PBEsol gives Pt5Ag3 (R-3m) an elastic modulus C33 of 329.3 GPa, an elastic modulus C44 of 51.14 GPa, a Poisson's ratio from the Hill-averaged bulk and shear moduli of 0.349, a longitudinal wave velocity of the polycrystalline aggregate of 4.271 km/s, a shear sound speed (polycrystalline) of 2.059 km/s and a Debye temperature from elastic constants of 276.7 K. SevenNet-0 (machine-learned potential) predicts that In3SeS (P2/m) (remark: without LO-TO splitting) has a top zone-centre optical mode of 208 cm-1. rev-vdW-DF2 gives AgHg2InSe4 (I-42m) ((001) plane strained biaxially by -2%) a strain energy Es of 2.357 meV/atom and a direction-averaged in-plane stress σip (positive for tension) of -0.645 GPa. PBEsol predicts that AlPS2Te2 (P1) has a G_VRH of 10.89 GPa, a VRH-averaged elastic modulus E of 27.58 GPa, a highest Γ-point phonon frequency of the simulation cell of 491.3 cm-1, a Poisson's ratio from the Hill-averaged bulk and shear moduli of 0.267, a longitudinal wave velocity of the polycrystalline aggregate of 2.980 km/s and a shear sound speed (polycrystalline) of 1.681 km/s. HSE12 predicts that wurtzite MgSe (P63mc) has a calculated VBM–CBM gap of 3.98 eV. Experiment gives MgSe (zinc blende, F-43m) a band gap of 4.05 eV (300 K). HSE06 predicts that ZnCuP2O7 (P1) has a net spin moment of 0.09 μB per atom. PET-OMat-S (machine-learned potential) gives YScPdPt (Amm2) a bulk modulus K of 99 GPa. SG4 predicts that Sr3BiBr3 (Pm-3m) has a bulk modulus K of 26 GPa.